formula & symmetry & theory & single-axis r.m.s. atomic displacement √⟨u²⟩ of O at T = 298 K (r2SCAN with Hubbard U) [Å] & O-projected average phonon frequency ω$_{avg}$ (r²SCAN+U) [cm-1] \\
\hline
V$_{2}$SrO$_{5}$ & Pmmn & harmonic phonons (r²SCAN+U, with PBEsol+U's Born charges) & 0.092 & 437 \\